{"formula": "Cd4MgSTe4", "sg": "R3m", "xc": "r2SCAN", "V/N [Å^3/atom]": 32.9}
{"formula": "GeBiSbS4", "case": "2D slab", "xc": "HSE06", "theoretical electronic band gap [eV]": 0.53}
{"formula": "Nb2TaVGe2 (niobium tantalum vanadium germanide)", "sg": "Immm, no. 71", "xc": "MACE-MPA-0 (machine-learned potential)", "softest optical mode frequency at q = 0 (negative if unstable) [cm^-1]": 87.58}
{"formula": "Cs2PdF3Br", "sg": "Amm2", "case": "-2.25% biaxial strain in the (001) plane", "xc": "HSE06", "theoretical electronic band gap [eV]": 3.42}